Calculated properties

- InGaZnO₄ in the amorphous phase, O atom (bonded to 1 In and 2 Ga; 2.37 Å from the defect) at an O vacancy (charge 0; the missing O was bonded to 3 In and 1 Ga; nearest metals Ga at 1.4 Å, In at 1.9 Å, In at 2.2 Å, In at 2.6 Å and Ga at 3.4 Å): r2SCAN (remark: not checked against measurements; a learned potential made the glass; with the core hole its sign may differ) O 1s binding energy shift in the initial-state approximation, relative to the O mean in the pristine film 0.58 eV, initial-state chemical shift of the O 1s XPS binding energy from the same atom's defect-free value 0.15 eV